Calculated properties

Task: estimate the DFT-PBE result for Nb (at 12 GPa).
Answer: N(E) within ~0.2 eV of E$_F$ 1.443 states/eV per atom and average v$_F$ 5.857 10⁵ m/s

Q: What does PET-OMat-S (machine-learned potential) give for intermetallic Hf$_3$Ti$_2$Ga$_3$ in P6$_3$/mcm, #193 (+0.8% biaxial strain in the (0001) plane)?
A: The average volume per atom is 18.5 Å³ per atom.